| formula | symmetry | system | functional | result | observed |
|---|---|---|---|---|---|
| GaS | - | sheet, +1.5% uniaxial strain in its plane, at right angles to a shortest lattice vector, other dimensions held | HSE06@PBE | ionization potential 6.75 eV | - |
| SSeTi | P-3m1, #164 | at 2 GPa | DFT-LDA | DOS near EF (about ±0.2 eV) 0.288 states/eV per atom | - |
| InGaPAs | R3m | +1.2% biaxial strain in the (0001) plane | PET-MAD-S 1.6 (machine-learned potential) | E(ε) − E(0) 2.772 meV atom⁻¹; half-trace of the in-plane stress tensor (compression negative) 1.508 GPa | - |
| MoSTe | - | ultrathin sheet, -1.5% biaxial strain in its plane | DFT-LDA | calculated band gap Eg 1.11 eV | - |
| WNbTe4 | - | sheet | DFT (PBEsol) | DOS near EF (about ±0.2 eV) 0.711 states/eV per atom; mean in-plane stiffness (2D Young's modulus) 59.02 N/m | - |
| lanthanum fluoride | Pm-3m, #221 | - | DFT (PBE) | static dielectric constant κ 7.3 | LaF3 (hexagonal, P-3c1): static permittivity = 13 |
| GeHg₄S₆ | Cc, #9 | +0.75% biaxial strain in the (001) plane | DFT (PBE) | unit cell dimension a 12.78 angstrom; lattice parameter b 7.402 angstrom; c-axis length 12.66 angstrom; ρ 6.300 g cm⁻³; average nearest-neighbor distance 2.416 angstrom; minimum first-shell distance around Ge 2.215 angstrom | unstrained GeHg4S6 (low-temperature monoclinic, Cc): density = 6.9 g/cm³ |
| VC | Fm-3m | on the lattice of TaC | WC | net spin moment 0.00 μB/atom | - |
| copper(II) iodide | - | ultrathin sheet | vdW-DF-C09 | DOS near EF (about ±0.2 eV) 0.744 states/eV per atom | - |
| iron(III) iodide | P6₃/mcm, #193 | - | DFT-LDA | DOS near EF (about ±0.2 eV) 0.980 states/eV per atom; spin polarization ratio near the Fermi energy -70.30 %; maximum spin magnetic moment on a single atom 1.103 Bohr magnetons | - |
| cubic SrTiO3 | Pm-3m | -0.8% biaxial strain in the (001) plane | GLLB-SC | calculated smallest direct gap 4.308 eV | unstrained SrTiO3 (cubic perovskite, Pm-3m): smallest direct gap = 3.75 eV (Γ-Γ) |
| ordered Ba₀.₅Sr₀.₅CrO₃ | Fm-3m, #225 | - | DFT (PBEsol) | DOS near EF (about ±0.2 eV) 0.711 states/eV per atom; maximum spin magnetic moment on a single atom 1.583 Bohr magnetons | - |